DFT results

crystal & symmetry & case & method & remark & result & expt. \\
\hline
ZrSiC2 & P63mc & +2% biaxial strain in the (0001) plane & GW (G0W0@PBEsol) & - & theoretical minimum vertical band gap 1.299 eV & - \\
CdO2Zn & R-3m & on the lattice of MgZnO2 & HSE06 & - & theoretical band gap 2.12 eV & - \\
O6ReW & - & sheet & PBE & - & min. optical phonon freq. at Γ (imag. as negative) 53.46 1/cm & - \\
O8Si3Zr & C222 & - & WC & doubtful & directionally averaged hole effective mass (harmonic mean) 2.926 m_0 & - \\
Bi2O6PbZr & I-42m & - & SevenNet-l3i5 (machine-learned potential) & - & E_f -1.44 eV atom⁻¹ & - \\
TiNbCu4Al2 & Pmm2 & - & LDA & - & DOS within ~0.2 eV of EF 0.744 states/eV per atom & - \\
GaIn3SSe3 & P3m1 & -1% biaxial strain in the (0001) plane & HSE06 & - & theoretical minimum vertical band gap 1.438 eV & - \\
FePTe3 & - & sheet, +1% uniaxial strain in its plane, at right angles to a shortest lattice vector & WC & - & DOS within ~0.2 eV of EF 0.742 states/eV per atom; energy difference ΔE with respect to the unstrained lattice 0.562 meV/atom; uniaxial stress (tension positive) 0.472 N/m & - \\
AlInO3 & P63/mmc & - & PET-MAD-S 1.6 (machine-learned potential) & without LO-TO splitting & top zone-centre optical mode 799 1/cm & - \\
Al3AsPSb & Imm2 & - & PET-MAD-S 1.6+D3(BJ) (machine-learned potential) & - & Debye temperature (elastic) 369.1 K & - \\
AsIn3Sb2 & Imm2 & +0.75% biaxial strain in the (001) plane & PBEsol & without LO-TO splitting & top zone-centre optical mode 206 1/cm & - \\
CsCl-type ruthenium monosilicide & - & -4.5% uniaxial strain along [001], other dimensions held & PET-MAD-S 1.6 (machine-learned potential) & without LO-TO splitting & top zone-centre optical mode 289 1/cm & - \\
silicon & C2/m & - & LDA & - & theoretical minimum vertical band gap 0.431 eV & Si (Fd-3m): smallest direct gap 3.4 eV (298 K, at Γ) \\
AlO6ScY2 & P4/mmm & - & PBE & doubtful & directionally averaged hole effective mass (harmonic mean) 0.719 m_0 & - \\
Y3Si6N11 & P4bm & +1.5% biaxial strain in the (001) plane & HSE06@PBE & - & theoretical band gap 4.35 eV & - \\
N3V2Zr & Immm & on the lattice of ZrTi2N3 & PBEsol & - & DOS within ~0.2 eV of EF 0.715 states/eV per atom & - \\
GaSbTl6 & P-6m2 & - & r2SCAN+SOC & - & DOS within ~0.2 eV of EF 0.447 states/eV per atom & - \\
ScCu2GaO4 & P-3m1 & +3% biaxial strain in the (0001) plane & PBE & - & theoretical band gap 0.66 eV & - \\
Ga2SeTe & P-6m2 & - & MACE-MPA-0+D3(BJ) (machine-learned potential) & - & min. optical phonon freq. at Γ (imag. as negative) 22.73 1/cm & - \\
RbSbF6 & R-3 & on the lattice of CsSbF6 & revPBE+D3(BJ) & - & theoretical minimum vertical band gap 5.152 eV & - \\
CuF4In & C2/m & -1.6% biaxial strain in the (001) plane & PBE+D3(BJ) & - & volume per atom 14.1 Å^3/atom & - \\
Bi2O6SrTi & R32 & - & PBEsol & - & E_f -1.91 eV atom⁻¹ & - \\
Au2CuSn3 & P-3m1 & +2% uniaxial strain along [1-100], other dimensions held & PBEsol & - & DOS within ~0.4 eV of EF 0.352 states/eV per atom; energy difference ΔE with respect to the unstrained lattice 2.852 meV/atom; uniaxial stress (+ tensile, − compressive) 2.407 GPa & - \\
AuCuSnBi & P3m1 & +1% biaxial strain in the (11-20) plane & SevenNet-l3i5 (machine-learned potential) & without LO-TO splitting & top zone-centre optical mode 144 1/cm & - \\
CrO7TiY2 & Cmc21 & - & PBE+U & - & net spin moment 0.00 Bohr magnetons per atom & - \\
CdSSe2Sn2 & P3m1 & on the lattice of PbSn2SSe2 & PBEsol & doubtful: a control may not isolate what it is meant to, or may not be quite as described & elastic stiffness coefficient c11 50.83 GPa; elastic stiffness coefficient c12 32.66 GPa; elastic stiffness coefficient c13 5.16 GPa; elastic stiffness coefficient c33 9.97 GPa; elastic stiffness coefficient c44 -9.79 GPa & - \\
Al2GaInO6 & R3 & - & LDA & - & volume per atom 9.4 Å^3/atom & - \\
Al2SSe & R3m & - & r2SCAN+D3(BJ) & - & E_f -0.92 eV atom⁻¹ & - \\
AlAs4Ga5P2 & R3 & at 6 GPa & PBE & - & volume per atom 21.3 Å^3/atom & - \\
MnS & P63/mmc & - & PBEsol & - & density 5.387 g/cm^3; avg. NN distance rNN 2.377 angstrom; a 3.303 angstrom; unit-cell edge length c 5.678 angstrom; ⟨dNN⟩ (S site, 6-fold coordination) 2.377 angstrom & MnS (α, cubic, Fm-3m): density 4 g/cm³ (298 K) \\
MoSi6W2 & C222 & - & HSE06 & - & theoretical minimum vertical band gap 0.985 eV & - \\
AlB5N6 & Amm2 & - & PBE0@PBE & - & theoretical band gap 4.61 eV & - \\